Simulation summary

Within DFT-PBE, a niobium dopant on a tungsten site (site 2 of 2) in ordered W0.5Mo0.5N in P3m1 (1 in 8) is found to have a substitution energy of -1.77 eV. The (11-20) surface of Cd5S4Se in R3m (6.2 Å film) was studied in DFT-PBEsol, where its E_vac − E_CBM equals 4.13 eV. MgSn3Ge2Si2N8 in P1 was studied in SevenNet-0 (machine-learned potential), where its θD from elastic constants equals 406.4 K. Within DFT-r2SCAN, a 2D form of 2H-WTe2 in P6_3/mmc (1 layer) is found to have an E_vac − E_CBM of 3.60 eV.